Calculated properties

Ba<sub>2</sub>BiNbO<sub>6</sub> (I4/m), neutral missing Nb atom, 40-atom simulation cell, with respect to the elemental phases by PBEsol → defect formation energy 10.72 eV
Mo2WSTeSe4 (#8) by r2SCAN+rVV10 (remark: doubtful) → m<sub>e</sub>* 0.61 m₀
Zr<sub>3</sub>GeO<sub>8</sub> (P-43m) by r2SCAN → bulk modulus K 237 GPa
Co3Cu2Al8 (Cmmm), (110) surface, 13.1 Å film by PBEsol → vacuum work function 4.26 eV
ruthenium dioxide (P4<sub>2</sub>/mnm), Cd dopant on a Ru site, 6.25% Cd doping by r2SCAN+rVV10+SOC → DOS near E<sub>F</sub> (about ±0.4 eV) 0.585 states/eV per atom
La<sub>5</sub>Ru<sub>3</sub>Ga<sub>2</sub> (I2<sub>1</sub>3), Pb dopant on a Ga site, 1/8 substitution by r2SCAN → length of lattice vector a 9.944 Å, ⟨d<sub>NN</sub>⟩ (dopant site, 3-fold coordination) 2.861 Å, per-atom volume change ΔV/V<sub>0</sub> 1.294 %
La<sub>8</sub>PtAs<sub>3</sub>Te<sub>4</sub> (R-3m), neutral native Te interstitial, periodic cell with 32 atoms by r2SCAN → DOS near E<sub>F</sub> (about ±0.4 eV) 0.509 states/eV per atom
Au<sub>5</sub>Ag<sub>4</sub>Al (P4/mmm), Pb dopant on an Al site, 1/4 substitution by PBEsol → DOS near E<sub>F</sub> (about ±0.4 eV) 0.275 states/eV per atom